DFT results

VTa4NbC6 in P3m1, No. 156, neutral Nb-site vacancy, simulation box of 48 atoms
functional: r²SCAN+SOC
mean density of states in a window of roughly ±0.4 eV centred on EF: 0.308 states/eV per atom

CaCu2Ga3 in P6/mmm, No. 191, Au dopant on a Cu site, 1 of 12 replaced
functional: hybrid DFT (HSE06)
mean density of states in a window of roughly ±0.4 eV centred on EF: 0.215 states/eV per atom

V2Au in Fmmm, No. 69
functional: DFT (r2SCAN)
mean density of states in a window of roughly ±0.4 eV centred on EF: 0.813 states/eV per atom
shear modulus (VRH average): 61.94 GPa
polycrystalline Young's modulus (Hill): 168.2 GPa
ν_VRH: 0.357
longitudinal sound velocity vl (polycrystalline): 4.965 km/s
polycrystalline transverse sound velocity: 2.338 km/s

Mo6BiSe8 in R-3, W substituting for Mo, 1 in 12
functional: DFT (r2SCAN)
remark: doubtful: the cells may differ in a second way, such as a distortion that only some of them made, so their differences needn't come from the stated change
mean density of states in a window of roughly ±0.4 eV centred on EF: 0.361 states/eV per atom

inverse perovskite Ca3TlN, neutral Ca-site vacancy, simulation box of 40 atoms
functional: DFT (r2SCAN)
mean density of states in a window of roughly ±0.4 eV centred on EF: 0.627 states/eV per atom

HfTiN in C2/m, No. 12
functional: HISS
mean density of states in a window of roughly ±0.4 eV centred on EF: 0.453 states/eV per atom

TaFeAs in Pnma, No. 62, Mo dopant on a Ta site, 1 of 8 replaced
functional: N12
mean density of states in a window of roughly ±0.4 eV centred on EF: 0.629 states/eV per atom

LaCr4Se8 in R-3m, No. 166, neutral La interstitial, simulation box of 26 atoms
functional: DFT-PBEsol
mean density of states in a window of roughly ±0.4 eV centred on EF: 0.208 states/eV per atom
near-EF spin polarization: -15.46 %
total magnetic moment per cell: 23.02 μ_B
maximum site-projected spin moment: 2.853 μ_B